{"formula": "AgZnGaS₃ (silver zinc gallium sulfide)", "sg": "Cm", "xc": "HSE06 hybrid DFT", "calculated minimum direct band gap [eV]": 2.03, "calculated SOC-corrected band gap [eV]": 1.98}